First-principles data

formula & system & method & remark & result \\
\hline
bare InP(110) & surface P atom (bonded to In, and to F and Cl of the adsorbate; 1.8 Å above the adsorbate-free surface's top heavy atom) beside reacted ClF3 (split into Cl (on In and P), 2 × F (on In) and F (on P)), coverage 0.68 per nm² & r2SCAN ΔSCF on r2SCAN+rVV10 geometries & its lab check passed, but had no case like this; other products may be lower; less sure, as electrons probably drifted into a level that the hole pulls down & BE(P 2p3/2) relative to E$_{vac}$ of the surface prior to adsorption (single-line experimental calibration) 136.57 eV; P 2p3/2 BE shift from the substrate signal 3.25 eV; final-state component of the P 2p3/2 CLS (referenced to the substrate line) 0.97 eV \\
β-Si$_3$N$_4$(0001) with NH$_2$ and NH coverages of 6.0 and 6.0 nm⁻² & band of the symmetric N-H stretch of hydrogen-bonded NH2 bonded to Si (one mode per cell) at the reacting site after the step N-H* + Ru(EtCp)(dmpd) → N-Ru(EtCp)* + Hdmpd (dmpd = 2,4-dimethylpentadienyl), slab model with a cell area of 1.5 nm² & rev-vdW-DF2 & not checked against measurements; the product may have lower forms & per-cell infrared absorption intensity for light polarized normal to the surface 25 km/mol \\
[Ce(C$_3$H$_2$O$_4$)$_3$(H$_2$O)$_2$]³⁻(aq) & distorted square antiprismatic, doublet, ligand bound by 6 carboxyl O; ligand, in any protonation state: malonate & ωB97M-V/SMD//B3LYP-D4 with no outer waters & - & IAO-derived charge on the cerium atom 1.34 e; mean intrinsic atomic orbital charge per malonate ligand -1.51 e; average net charge per water ligand from IAO population analysis 0.10 e; highest IAO charge on any H atom 0.422 e; spin population on Ce 1.01 \\
the aqueous cleavage of the Si-H bond of SiH(GeH3)2-H (a cluster model of SiGe) by OH⁻ with N(CH3)4⁺ & 3 further explicit waters, etchant at 1 mol/L, its parts already together, associative path & r2SCAN-D4/SMD//B3LYP-D4 & this method missed its lab check; no saddle was found, so a constrained structure stands in for it & Gibbs energy at 25 °C of the second transition state, where the silicon–hydrogen bond breaks, referenced to infinitely separated reactants 65.3 kJ mol⁻¹ \\